First-principles data

r²SCAN run on Ga-Zn-O in the amorphous phase (Ga:Zn at. ratio 1:5), O atom (bonded to 1 Ga and 3 Zn; 3.31 Å from the defect) at an O vacancy with one H 2.4 Å away (charge -1; as H on metal; the missing O was bonded to 4 Zn; the metals nearest to the vacant site are Zn at 1.6 Å, Zn at 1.6 Å, Zn at 1.8 Å, Zn at 2.3 Å and Zn at 3.2 Å) (remark: such values missed their lab check; a learned potential made the glass; the structure isn't a minimum in HSE06; it may ionize in a larger cell; metals trap two of the electrons, and in HSE06 such forms are almost never as stable as charge +1) finished: ¹⁷O quadrupolar coupling constant C_Q = 2.65 MHz, quadrupole asymmetry parameter η = 0.33
r²SCAN run on In-Ga-Zn oxide (amorphous, 2:3:1 metal atomic ratio), O atom (bonded to 1 In and 2 Ga; 3.10 Å from the defect) at an O vacancy (charge 0; the missing O was bonded to 1 In and 2 Ga; nearest metals Ga at 1.5 Å, In at 1.9 Å, Ga at 2.4 Å, Ga at 3.3 Å and Ga at 3.7 Å) (remark: such values missed their lab check; a learned potential made the glass) finished: ¹⁷O quadrupolar coupling constant C_Q = 6.62 MHz, quadrupole asymmetry parameter η = 0.83
HSE06-D3(BJ)//r2SCAN+rVV10 run on amorphous SiO2 with 4.1 OH per nm², reaction (O)2AlCl* + H2O → (O)2Al(OH)* + HCl (co-reactant's ligand exchange; following O-H* + AlCl3 → O-AlCl2* + HCl and then O-H* + O-AlCl2* → (O)2AlCl* + HCl; the grafted Al is bonded to two O and one OH of the surface), 1.45 nm² cell (remark: not checked against measurements; one patch of a glass that a learned potential made) finished: overall reaction energy ΔE (isolated reactants → isolated products) = 0.50 eV, reaction energy at the best site found, after byproduct desorption and relative to the separated reactants = 0.32 eV, net energy change for adsorption plus surface reaction, starting from separated reactants and excluding product desorption = 0.24 eV, energy cost of releasing the product molecule from the surface into the gas phase = 0.27 eV
rev-vdW-DF2 run on splitting of surface-bound WBr5 into adsorbed WBr4 and one bromine adatom on the silicon-terminated (112) face of tetragonal WSi2 precovered with 5.6 iodine atoms per square nanometer, periodic surface cell of 1.24 square nanometres (remark: this method missed its lab check on clean surfaces' barriers; the layer has a lower arrangement that the search missed; the surface itself rearranges; the layer rearranges into a higher form than its reference, and a lower one may exist; may include a further rebuilding of the surface; it binds differently on the clean surface) finished: change in transition-state energy from the clean surface, with both energies relative to the gas = 3.16 eV
r2SCAN+rVV10 run on β-Si3N4(0001) (F: 6.0 nm⁻², NH: 6.0 nm⁻²), etch step (*N)2(*NH)SiF + H2O(g) → (*N)(*NH)SiF(OH) + *NH (H2O breaking the Si-N back bond (to *N)), lateral cell size: 1.50 nm² finished: length of the new silicon–oxygen bond in the reaction product = 1.62 Å, length of the new nitrogen–hydrogen bond in the reaction product = 1.01 Å
rev-vdW-DF2 run on bare Al(111), band of the Al-Si stretch of Si bonded to Al and three C (mixed with the motion of the slab's own bonds; 2 modes per cell) at the reacting site before the step SiMe3* → SiMe2* + Me* (earlier: SiMe3(NMe2) dissociates at its bond to NMe2), 1.1 nm² cell (remark: such values missed their lab check in r2SCAN+rVV10) finished: intensity-weighted ⟨ν̃_harm⟩ = 359 cm^-1
r2SCAN ΔSCF on r2SCAN+rVV10 geometries run on zinc-blende ZnS(110) with one H2S per top-layer Zn, one third dissociated to SH + H, surface Zn atom (bonded to 3 S, and to S of the adsorbate; 2.1 Å below the adsorbate-free surface's top heavy atom) beside reacted EtSH (bonded to the surface, from which H2S came loose), coverage 0.82 × 10¹⁴ cm⁻² (remark: its lab check passed, but had no case like this; the surface is metastable, as it has a lower form; its calibration, in a metal, may not carry over; other products may be lower) finished: Zn 2p3/2 binding energy (referenced to the vacuum level of the adsorbate-free surface, calibrated to one measured line) = 1026.51 eV
HSE06 ΔSCF on r2SCAN+rVV10 geometries run on hydroxylated monoclinic HfO2(-111), with 2.3 terminal OH and 2.3 bridging OH per nm², C atom (in C9H16HfN2; bonded to 3 H and N; one of 3 alike) of the adsorbed product of the step O-Hf(C5H5)(NMe2)2* + O → O-Hf(C5H5)(NMe2)(NMeCH2)* + OH (earlier: HfCp(NMe2)3 binds at O-H and loses NMe2 as HNMe2), coverage 0.76 per nm² (remark: not checked against measurements; the product may have lower forms) finished: C 1s core-level shift relative to C bonded to 3 H and one N in gas-phase CpHf(NMe2)3 = -0.43 eV
HSE06 + transition-state theory with r2SCAN prefactors run on hydrogen interstitial in melt-quenched amorphous InGaZnO4 (3 K/ps) (remark: a learned potential made the glass; the activation energy is too high, to judge by measurements) finished: σ(E_a) of the defect diffusivity across samples, q = +1, T = 100–400 °C = 0.14 eV
HSE06 at r2SCAN's lattice run on α-GaN, (B_Ga–As_N) defect complex, charge state 0, Cs symmetry finished: mean B–N distance (defect B to 3 N neighbours) = 1.633 Å
rev-vdW-DF2 run on c-[CCCHCHCH]* → CCHCHCHC* on Ir(100) (remark: not checked against measurements) finished: ΔE_r (each adsorbed species calculated separately) = -0.36 eV
HSE run on zinc-blende TeZn, (H_i–Al_Zn) defect complex, ground-state configuration in each charge state (remark: the pair may not be bound; not checked against measurements) finished: (+2/0) charge transition level above the VBM at -1.5% hydrostatic volume change = 0.436 eV, (+2/0) charge transition level above the VBM at +1.5% hydrostatic volume change = 0.543 eV, thermodynamic transition level +2/0 above the valence band edge for +2% biaxial strain on (001), in the most stable defect orientation = 0.473 eV, ε(+2/0) − E_VBM for the lowest-energy orientation under [110] uniaxial stress at -1% strain = 0.426 eV, ε(+2/0) − E_VBM for the lowest-energy orientation under [110] uniaxial stress at +1% strain = 0.488 eV
r2SCAN+rVV10 on rev-vdW-DF2 geometries run on adsorbate-free Ag(111) surface, ordered monolayer of the thiol C11H24OS (R-SH → RS* + ½ H2, R = 11-hydroxyundecyl), packing density 3.97 molecules/nm², 2 per supercell (remark: not checked against measurements; without the metal adatoms that real thiolates bind) finished: reaction energy per molecule relative to the uncoated surface and gas-phase molecules (negative = favorable) = -1.84 eV
r²SCAN run on cubic diamond (C), (V_C–Al_C) defect complex, defect charge of +1 (remark: such values missed their lab check; one k-point can split like atoms by about 0.3 eV) finished: C 1s BE(defective) − BE(pristine), initial state only, 4-atom mean for the lower-valued of 2 kinds of site at 2.0 Å from the defect centre = -0.03 eV, initial-state C 1s core-level binding energy shift relative to the pristine crystal, averaged over 2 atoms at 2.0 Å from the defect center (higher value of 2 inequivalent site types at that distance) = 0.12 eV, mean initial-state C 1s binding energy shift of 12 atoms at 2.7 Å from the defect centre, relative to the pristine crystal = 0.66 eV
PBEsol on r2SCAN+rVV10 geometries run on shorted metal-ferroelectric-metal structure of Pca2_1 HfO2(001) with W(110) as top and bottom electrodes, 8 cation planes thick, bcc W strained to fit the film, abrupt single-domain model, polarization counted from cubic fluorite, with 1/2 O added for each outermost cation at its top interface (remark: not checked against measurements) finished: interface-averaged electron Schottky barrier in the up-polarized state minus that in the down-polarized state = -0.16 eV, energy difference between polarization states (up minus down) = -0.06 J/m²
r²SCAN run on antiferrodistortive O3SrTi, V_Ti, total magnetic moment 0 μB for q = 0 and 1 μB for q = -1, metastable configuration at q = 0 (remark: a lower electronic state was found; one charge is never the lowest (negative U); one charge would lose its carrier to a band; depends on the cell's size; may include a distortion of the host itself) finished: mass-weighted lattice relaxation ΔQ between the 0 and -1 charge states = 3.14 amu^½ Å, peak atomic displacement for the 0/-1 charge-state pair = 0.44 Å